Simulation summary

When Ru<sub>2</sub>Cu<sub>2</sub>Zn<sub>3</sub>Cd (Fmmm) (under biaxial strain of +2% in the (001) plane) is calculated with AM05, the volume per atom is 13.7 Å³/atom.

When Pb<sub>2</sub>MgSSe<sub>2</sub> (Imm2) (uniaxially strained by -0.75% along [100]) is calculated with optB88-vdW, the volume per atom is 26.2 Å³/atom.

When Mg<sub>2</sub>HgZn<sub>2</sub>O<sub>5</sub> (R3m) (under 3 GPa) is calculated with CHGNet 0.3.0+D3(BJ) (machine-learned potential) (remark: without LO-TO splitting), the highest-frequency Γ mode without LO–TO splitting is 567 1/cm.

When β-MnB (under biaxial strain of +1% in the (100) plane) is calculated with HSE06, the near-Fermi-level density of states (DOS, window half-width ≈ 0.2 eV) is 0.265 states/eV per atom, the DOS spin polarization near E<sub>F</sub> is -26.91 % and the largest local magnetic moment (spin contribution) is 3.389 μB.

When Co<sub>3</sub>InN (Pm-3m) is calculated with PBEsol, the lowest zone-center optical phonon frequency (negative if imaginary) is 163.0 1/cm.

When Zr<sub>3</sub>NbN<sub>2</sub> (Amm2) is calculated with TPSS, the near-Fermi-level density of states (DOS, window half-width ≈ 0.2 eV) is 0.430 states/eV per atom.

When Mg<sub>4</sub>ZnCdS<sub>6</sub> (C2/m) (under 15 GPa) is calculated with r2SCAN (remark: without LO-TO splitting), the highest-frequency Γ mode without LO–TO splitting is 438 1/cm.

We ran LDA on CsPbBr<sub>3</sub> (R-3c) (+3% equibiaxial strain in (0001), other strain components zero) and found that its strain energy per atom is 12.65 meV per atom and its mean in-plane stress (negative in compression) is 1.693 GPa.

We ran r2SCAN+rVV10 on MgTaNi<sub>2</sub> (Fm-3m) (fixed MgTaRu<sub>2</sub> cell) and found that its calculated bandgap energy is 0.00 eV.

We ran PBE0 on PbCd<sub>5</sub>Te<sub>6</sub> (R3) and found that its calculated bandgap energy is 1.71 eV.

When ZnIn<sub>2</sub>TiO<sub>6</sub> (R3) is calculated with r2SCAN, the volume per atom is 11.6 Å³/atom.

We ran HSE06 on Ca<sub>4</sub>N<sub>2</sub>ClI (P-6m2) (uniaxially strained by -1% along [11-20]) and found that its calculated direct band gap is 3.479 eV, its strain energy per atom is 0.749 meV per atom and its σ<sub>uniaxial</sub> (tensile > 0) is -1.159 GPa.